* stepped Si(001)-(2×1) with rebonded SB steps, H-terminated except at the reaction site, reaction GeH4(g) → GeH3* + H* (dissociative adsorption) at the two atoms of the upper terrace's last dimer (bare Si and bare Si), surface cell area 4.73 nm²: HSE06-D3(BJ)//r2SCAN+rVV10 with a CCSD(T) cluster correction (remark: r2SCAN+rVV10 missed its lab check on barriers) ΔE‡ (from the adsorbed state) 0.35 eV, E_TS − E(separated reactants) 0.27 eV, reverse barrier height E_b,rev 2.61 eV, overall energy barrier (largest rise from any state to a later one) 0.35 eV
* methylated a-SiO2 representing SiOCH, with surface densities of 2.8 nm⁻² for Si-CH3 and 1.4 nm⁻² for OH, reaction O-H* + SiMe2(nBu)(NMe2) → O-SiMe2(nBu)* + HNMe2 (SiMe2(nBu)(NMe2) = butyl(dimethylamino)dimethylsilane), 1.45 nm² surface unit cell: r2SCAN+rVV10 (remark: this method missed its lab check on barriers; one patch of a glass that a learned potential made; the slab may have a lower form) barrier height measured from the adsorbed state 0.58 eV, energy of the transition state with respect to the separated reactants -0.46 eV